Calculated properties

hexagonal AuCuSe4V2 [P-6m2, #187], at 15 GPa by DFT (PBE) -> average volume per atom 16.5 A^3/atom
cubic CsNbS3 [Pm-3m, #221] by DFT-LDA -> ΔHf -1.16 eV/atom
trigonal GaInN2 [P3m1, #156], under uniaxial strain of -0.75% in the [1-100] direction by PET-MAD-S 1.6 (machine-learned potential) -> average volume per atom 13.4 A^3/atom
monoclinic GeN8Sn5 [Pm, #6] by r2SCAN meta-GGA -> ΔHf 0.18 eV/atom